Computed values

H_i in a-In-Ga-Zn-O (In:Ga:Zn = 1:1:4), averaged over sites by HSE06 (relaxed in HSE06) (remark: a learned potential made the glass; probably too shallow; leaves out levels buried in the valence band, so may be too shallow) => occupied H single-particle level referenced to the conduction band edge, charge -1 -2.01 eV
H_i in a-In-Ga-Zn-O (In:Ga:Zn = 3:2:1), averaged over 5 sites with neighbourhood 1 In + 1 Zn by HSE (remark: a learned potential made the glass; probably too shallow; leaves out levels buried in the valence band) => occupied H single-particle level referenced to the conduction band edge, charge -1 -1.90 eV
hydrogen interstitial (H_i) in amorphous In₂O₃, averaged over sites by HSE06 (relaxed in HSE06) (remark: a learned potential made the glass; probably too shallow; leaves out levels buried in the valence band, so may be too shallow) => occupied H single-particle level referenced to the conduction band edge, charge -1 -1.61 eV
H_i in a-In-Ga-Zn-O (In:Ga:Zn = 1:2:1), averaged over sites by HSE (remark: a learned potential made the glass; probably too shallow; leaves out levels buried in the valence band, so may be too shallow) => occupied H single-particle level referenced to the conduction band edge, charge -1 -2.31 eV